DFT results

HfO2 [P21/c], baddeleyite structure, axes a < b < c, β = 100°, in shear on (011) along [100], other stresses relaxed by r2SCAN → distance between the Hf-O neighbours that the load stretches most (at 0% shear strain) 2.239 Å, distance between the Hf-O neighbours that the load stretches most (at 1.4% shear strain) 2.258 Å, distance between the Hf-O neighbours that the load stretches most (at 3.5% shear strain) 2.283 Å, distance between the Hf-O neighbours that the load stretches most (at 7% shear strain) 2.335 Å, distance between the Hf-O neighbours that the load stretches most (at 8.8% shear strain) 2.373 Å, distance between the Hf-O neighbours that the load stretches most (at 10.5% shear strain) 2.412 Å